Simulation summary

transition-state theory on r2SCAN+rVV10 predicts that the reaction O-GaMe2* + Me2NNH2 → O-GaMe(NHNMe2)* + CH4 (co-reactant's ligand exchange; following O-H* + GaMe3 → O-GaMe2* + CH4; the grafted Ga is bonded to one O and one OH of the surface) on α-cristobalite SiO₂(101) at a hydroxyl coverage of 4.9 nm⁻² (one OH per silanol Si) (1.63 nm² cell) (remark: this method missed its lab check on barriers) has a log10 of the rate constant (s⁻¹) for reaction from the adsorbed state at 100 °C of -2.9, a log10 of the rate constant (s⁻¹) for reaction from the adsorbed state at 200 °C of 0.2, a log10 of the rate constant (s⁻¹) for reaction from the adsorbed state at 300 °C of 2.2 and a log10 of the rate constant (s⁻¹) for reaction from the adsorbed state at 400 °C of 3.6.